{"compound": "In2YN3", "space_group": "P-3m1", "method": "rSCAN", "mean electron effective mass [electron masses]": 0.15}
{"compound": "4H-SiC", "space_group": "P63mc", "method": "DFT-PBEsol", "mean electron effective mass [electron masses]": 0.35, "measured": "electron mass 0.4 m_e (4H, per valley with 3 valleys, used for Richardson constant on (0001))"}
{"compound": "PtMgSr3O6", "space_group": "R-3c", "system": "uniaxial [1-100] strain of -1.6%", "method": "revPBE", "remark": "doubtful", "mean electron effective mass [electron masses]": 3.72}
{"compound": "ScLaO3", "space_group": "C2/m", "method": "DFT-PBE", "remark": "doubtful", "mean electron effective mass [electron masses]": 2.93}
{"compound": "Ga2BN3", "space_group": "R3", "method": "r2SCAN+D3(BJ)", "mean electron effective mass [electron masses]": 0.33}
{"compound": "AlB5P6", "space_group": "Pm", "method": "rev-vdW-DF2", "remark": "doubtful", "mean electron effective mass [electron masses]": 0.31}
{"compound": "AgCuKI3", "space_group": "Pmm2", "method": "PBE+D3", "mean electron effective mass [electron masses]": 0.21}
{"compound": "β-quartz SiO2", "method": "TPSS", "mean electron effective mass [electron masses]": 0.52, "measured": "SiO2 (amorphous): electron mass 0.5 m_e (film, tunnelling effective mass, thermally grown thin oxide, Fowler-Nordheim tunnelling)"}
{"compound": "TiSiC2", "space_group": "Cm", "system": "at 4 GPa", "method": "DFT-PBE", "remark": "doubtful", "mean electron effective mass [electron masses]": 1.62}
{"compound": "ordered MnZr0.5Ti0.5O3", "space_group": "R3", "method": "DFT (LDA)", "remark": "doubtful", "mean electron effective mass [electron masses]": 1.67}
{"compound": "glaserite-type K3NaSe2O8", "space_group": "P-3m1", "system": "-3% uniaxial strain along [1-100]", "method": "SCAN", "mean electron effective mass [electron masses]": 0.56}
{"compound": "GeSi2O6", "space_group": "C222", "system": "uniaxial [001] strain of +0.8%", "method": "DFT-PBE", "remark": "doubtful: the differences between the cells may be largely numerical noise or rounding", "mean electron effective mass [electron masses]": 0.54}
{"compound": "Mg2Cd2ZnHgTe6", "space_group": "C2", "method": "PBE+D3(BJ)", "mean electron effective mass [electron masses]": 0.07}
{"compound": "NbBiNa2O6", "space_group": "R3", "method": "DFT-PBE", "mean electron effective mass [electron masses]": 0.60}
{"compound": "ordered In0.5GaAl0.5O3", "space_group": "Cm", "system": "at 3 GPa", "method": "DFT (LDA)", "mean electron effective mass [electron masses]": 0.23}
{"compound": "SrFI", "space_group": "P4/nmm", "method": "DFT-PBEsol", "mean electron effective mass [electron masses]": 0.38}
{"compound": "Ta2AgCuO6", "space_group": "R32", "method": "DFT-PBEsol", "mean electron effective mass [electron masses]": 0.61}
{"compound": "GeSi3C3Sn", "space_group": "C2", "system": "(001) in-plane biaxial strain of +4.5%, no out-of-plane cell relaxation", "method": "optB88-vdW", "mean electron effective mass [electron masses]": 0.23}
{"compound": "Cd2Sn3MgO6", "space_group": "P4mm", "system": "at 3 GPa", "method": "PBE+D3(BJ)", "remark": "doubtful: the gap is so narrow that the bands may be inverted", "mean electron effective mass [electron masses]": 1.26}
{"compound": "ordered Sr0.5Ca0.5Sb2O6", "space_group": "P-31m", "method": "DFT-r2SCAN", "mean electron effective mass [electron masses]": 0.42}
{"compound": "Sc3Al2InN6", "space_group": "Pmm2", "method": "mBJ", "mean electron effective mass [electron masses]": 0.56}
{"compound": "Ga2AgLiS4", "space_group": "I-42m", "method": "DFT-PBE", "mean electron effective mass [electron masses]": 0.24}
{"compound": "ordered Cs1.5Rb0.5LiInF6", "space_group": "R3m", "method": "rev-vdW-DF2", "mean electron effective mass [electron masses]": 0.67}
{"compound": "SnTi2Ba3O9", "space_group": "P4/mmm", "system": "at 8 GPa", "method": "optB88-vdW", "mean electron effective mass [electron masses]": 0.63}
{"compound": "La2AlLuO6", "space_group": "Pm", "system": "+1.6% biaxial strain in the (001) plane, other dimensions held", "method": "DFT-PBE", "mean electron effective mass [electron masses]": 0.52}
{"compound": "Hf2SrPbO6", "space_group": "Amm2", "method": "DFT-PBE", "remark": "doubtful", "mean electron effective mass [electron masses]": 0.90}
{"compound": "ordered Ta0.5Nb0.5SbO5", "space_group": "Pm", "method": "PBEsol+U", "mean electron effective mass [electron masses]": 0.52}
{"compound": "NbVO5", "space_group": "Cm", "system": "+1.6% biaxial strain in the (001) plane", "method": "rSCAN", "remark": "doubtful", "mean electron effective mass [electron masses]": 2.56}
{"compound": "ordered Al0.875Ga0.125P0.5As0.5", "space_group": "Pmm2", "method": "DFT-PBE", "mean electron effective mass [electron masses]": 0.31}
{"compound": "In6TeSe2S3", "space_group": "Cm", "system": "-2.4% uniaxial strain along [100]", "method": "DFT (LDA)", "remark": "doubtful: the gap is so narrow that the bands may be inverted", "mean electron effective mass [electron masses]": 0.07}
{"compound": "ordered Hf0.5Zr0.5Ge0.5Sn0.5O4", "space_group": "I-4", "method": "DFT-PBE", "mean electron effective mass [electron masses]": 0.50}
{"compound": "Mg3SSe2", "space_group": "Imm2", "method": "SCAN", "mean electron effective mass [electron masses]": 0.23}